First-principles data

formula, space group, functional, remark, result
Hf₂PdN, P6₃/mmc, DFT-PBEsol, doubtful: two programs disagree under PBEsol, formation enthalpy -1.18 eV per atom
Nb₅V₂, R3̄m, TM, -, "near-Fermi-level density of states (DOS, window half-width ≈ 0.2 eV) 1.533 states/eV per atom"
Ba2Ni2In, R-3m, hybrid DFT (HSE06), -, "near-Fermi-level density of states (DOS, window half-width ≈ 0.2 eV) 0.777 states/eV per atom"
Pb₆S₅Se, P3̄m1, MACE-MPA-0 (machine-learned potential), -, Voigt–Reuss–Hill shear modulus 24.32 GPa; Hill Young's modulus EH 62.53 GPa; second-order elastic constant C11 79.30 GPa; second-order elastic constant C12 28.32 GPa; second-order elastic constant C13 38.32 GPa; second-order elastic constant C33 69.59 GPa
ordered CaS₀.₅Te₀.₅, P4/mmm, vdW-DF-C09, without LO-TO splitting, top zone-centre optical mode 253 cm-1
Al5N4P, Imm2, DFT (r2SCAN), -, "near-Fermi-level density of states (DOS, window half-width ≈ 0.2 eV) 0.039 states/eV per atom"
Ti3GaC, Pm-3m, DFT-PBEsol, -, intraband plasma frequency ωp (isotropic average) 3.023 eV; ρ0λ averaged over transport directions 15.53 10⁻¹⁶ Ω m²; Poisson's ratio (Hill) 0.237; longitudinal wave speed cL in a polycrystal 7.577 km s⁻¹; S-wave velocity of the polycrystalline material 4.449 km s⁻¹; Debye temperature (elastic) 609.7 K
TaNO, C2/m, hybrid DFT (HSE06), doubtful: it includes the strain energy of another functional's geometry, formation enthalpy -2.03 eV per atom